Formula & Case & Theory & Remark & Result \\
\hline
peroxide defect formed by hole self-trapping (charge state +2) in amorphous In-Ga-Zn-O (In:Ga:Zn = 1:3:2) & localized within a few Å of an O site at the valence band maximum, originally coordinated by two Zn (1.90, 1.91 Å) and one In (2.06 Å) & HSE06 hybrid DFT & a learned potential made the glass; not checked against measurements, and a related check on crystals missed; one site in one model & E$_c$ − ε(2+/0) 2.25 eV; ε(2+/0) − E$_v$ 0.59 eV \\
N_O defect in a-In-Ga-O (In/Ga = 1/2) & on O site, pre-defect bond distances to Ga/In/In = 1.82/2.10/2.21 Å & HSE06 (relaxed in HSE06) & a learned potential made the glass; not checked against measurements, and a related check on crystals missed; the RPA puts such levels lower in energy; one site in one model & E$_c$ − ε(1+/1-) 1.24 eV \\
H_i in amorphous InGaZnO$_4$ generated with a cooling rate of 3 K/ps & 168-atom supercell, sample 7 & HSE06 (relaxed in HSE06) & a learned potential made the glass; not checked against measurements; the RPA puts such levels lower in energy & (+1/-1) transition level below the conduction band minimum (most stable site for each charge state, hydride only for charge -1) -0.69 eV; depth of the thermodynamic transition level ε(+1/-1) below the CBM, using the most stable site for each charge -0.42 eV \\
a-In-Ga-O (In:Ga = 3:1) containing an H_i defect & mean of the samples & HSE06 hybrid DFT & a learned potential made the glass; not checked against measurements; the RPA puts such levels lower in energy; some of its traps are shallow in r2SCAN, and may ionise in a larger cell & depth of the thermodynamic transition level ε(+1/-1) below the CBM, using the most stable site for each charge -0.83 eV \\
F on O's site in amorphous In-Ga oxide (In:Ga = 2:1) & at an O site originally bonded to Ga at 1.83 Å, In at 2.03 Å, In at 2.11 Å & r2SCAN meta-GGA & a learned potential made the glass; not checked against measurements; one site in one model; in a larger cell the conduction band may take its electrons; the ion has left its site, so it's more like an interstitial near a neutral vacancy & E$_c$ − ε(1+/1-) -1.16 eV \\
H_i in a-In-Ga-Zn-O (In:Ga:Zn = 4:2:3) & 168-atom supercell, sample 5 & r2SCAN meta-GGA & a learned potential made the glass; not checked against measurements; the RPA puts such levels lower in energy; the trap may ionise in a larger cell & depth of the thermodynamic transition level ε(+1/-1) below the CBM, using the most stable site for each charge -1.04 eV \\
H_i in a-In-Ga-Zn-O (In:Ga:Zn = 1:3:6) & 154-atom supercell, sample 5 & HSE06 (relaxed in HSE06) & a learned potential made the glass; not checked against measurements; the RPA puts such levels lower in energy & (+1/-1) transition level below the conduction band minimum (most stable site for each charge state, hydride only for charge -1) -0.67 eV; depth of the thermodynamic transition level ε(+1/-1) below the CBM, using the most stable site for each charge -0.58 eV \\
O_i in a-In-Ga-Zn-O (In:Ga:Zn = 3:1:1) & at a site where it rests at charge 0 as a peroxide ion, with O bonded to Zn at 2.01 Å, Zn at 2.01 Å, Zn at 2.09 Å, and O bonded to Zn at 1.95 Å, In at 2.42 Å, Zn at 2.46 Å & HSE06 (relaxed in HSE06) & a learned potential made the glass; not checked against measurements, and a related check on crystals missed; one site in one model & E$_c$ − ε(0/1-) 0.40 eV; E$_c$ − ε(1-/2-) 1.20 eV; ε(0/2-) − E$_v$ 1.68 eV; ε(0/1-) − E$_v$ 2.08 eV; ε(1-/2-) − E$_v$ 1.28 eV \\